Simulation summary

compound & symmetry & system & functional & result \\
\hline
orthorhombic CaVO3 & - & - & PBEsol+DMFT & largest paramagnetic-state d-shell local moment at long times 0.424 Bohr magnetons; instantaneous d-shell moment (maximum over sites) 1.573 Bohr magnetons \\
SrFeRhAs2 & I-4m2 & (100) face, film 4.0 angstroms in thickness & PBEsol+DMFT & largest paramagnetic-state d-shell local moment at long times 2.227 Bohr magnetons; instantaneous d-shell moment (maximum over sites) 2.517 Bohr magnetons \\
NbMnRuAl & F-43m & - & PBEsol+DMFT & largest paramagnetic-state d-shell local moment at long times 1.079 Bohr magnetons; instantaneous d-shell moment (maximum over sites) 2.160 Bohr magnetons; quasiparticle mass renormalisation 1.808 \\
Co2FeSi & Fm-3m & sodium atom occupying a cobalt lattice site, substitution level 1/16 & PBEsol+DMFT & largest paramagnetic-state d-shell local moment at long times 2.531 Bohr magnetons; instantaneous d-shell moment (maximum over sites) 2.726 Bohr magnetons \\